r²SCAN+rVV10 run on Ta2O5 (amorphous), one Ne atom, site of lowest insertion energy in one supercell, nearest atom of the unperturbed glass 2.6 Å from its center, tightest contact Ne–O 2.66 Å, thermal motion neglected (remark: a learned potential made the glass) finished: Bader charge of Ne = -0.02 e, largest displacement of an atom of the glass = 0.06 Å, strain energy of the glass = 0.01 eV
r²SCAN+rVV10 run on amorphous Al3O3N, one Ne atom, at one cell's bottleneck, in a ring of 5 Al, 1 N and 4 O atoms, centred 1.07 Å from the nearest atom of the undisturbed glass, closest contact Ne to Al 2.10 Å, at the transition state (remark: a learned potential made the glass; bonds of the glass change) finished: Bader charge of Ne = -0.09 e, largest displacement of an atom of the glass = 1.32 Å, strain energy of the glass = 1.46 eV
r²SCAN+rVV10 run on HfAl2O5 (amorphous), one Ne atom, site of lowest insertion energy in one supercell, nearest atom of the unperturbed glass 2.3 Å from its center, tightest contact Ne–O 2.46 Å, thermal motion neglected (remark: a learned potential made the glass) finished: Bader charge of Ne = -0.05 e, largest displacement of an atom of the glass = 0.16 Å, strain energy of the glass = 0.10 eV